Simulation summary

CaF2 (space group Pnma) was studied in LDA, where its formation energy equals -4.17 eV/atom. Measurements on CaF2 (fluorite, Fm-3m) find a formation enthalpy of -1219.6 kJ/mol (298.15 K).
PrInSe2 (space group Amm2) was studied in SevenNet-0 (machine-learned potential), where its formation energy equals -1.20 eV/atom.
Within r2SCAN+rVV10, Ca2AuNi2 (space group Immm) is found to have a formation energy of -0.32 eV/atom.
Within HSE06, V2CO (space group R3m) (remark: doubtful: it includes the strain energy of another functional's geometry) is found to have a formation energy of -1.22 eV/atom.
Within r2SCAN, TiV2C2 (space group R-3m) is found to have a formation energy of -0.78 eV/atom.
Ag2AlF5 (space group Immm) was studied in PBEsol, where its formation energy equals -2.23 eV/atom.
ZrW2SSe5 (space group Cm) was studied in rVV10, where its formation energy equals -0.68 eV/atom.
Na2GeBr4 (space group Cmmm) was studied in r2SCAN, where its formation energy equals -1.38 eV/atom.
Within MACE-MPA-0 (machine-learned potential), K4Ba4As3P (space group P-43m) is found to have a formation energy of -0.74 eV/atom.
Within PET-OMat-S (machine-learned potential), PbMg2HgTe4 (space group P2/m) is found to have a formation energy of -0.48 eV/atom.
Within TPSS, Ag3SO4F (space group P-43m) is found to have a formation energy of -0.78 eV/atom.
AlLaZnIn2 (space group I4mm) was studied in vdW-DF3-opt1, where its formation energy equals -0.39 eV/atom.
B2Al2NP3 (space group C2) was studied in vdW-DF3-opt2, where its formation energy equals -0.47 eV/atom.
Within LDA, SnIrF6 (space group R-3) (remark: doubtful: it includes the strain energy of another functional's geometry) is found to have a formation energy of -1.94 eV/atom.
Hg2CdTe3 (space group Imm2) was studied in PET-OMAD-S (machine-learned potential), where its formation energy equals -0.21 eV/atom.
MgScCu2 (space group Fm-3m) was studied in TM, where its formation energy equals -0.14 eV/atom.
CaCdH2O2F2 (space group Pm) was studied in RPA@r2SCAN, where its formation energy equals -2.22 eV/atom.
Within HSE06, CuAgCdSnS4 (space group I-4) is found to have a formation energy of -0.50 eV/atom.
InSc3N2As2 (space group P3m1) was studied in HSE06, where its formation energy equals -0.81 eV/atom.
Within SOGGA, η-Ti3N2 is found to have a formation energy of -1.67 eV/atom.
TiMoAlN (space group P-6m2) was studied in MS-B86bl, where its formation energy equals -0.65 eV/atom.
IrNiCuAl (space group F-43m) was studied in SCAN, where its formation energy equals -0.47 eV/atom.
Within PET-OMAD-S (machine-learned potential), BaSrAg4Ge2Si2 (space group Amm2) is found to have a formation energy of -0.34 eV/atom.
Li2MgHgN2 (space group R3m) was studied in r2SCAN, where its formation energy equals -0.26 eV/atom.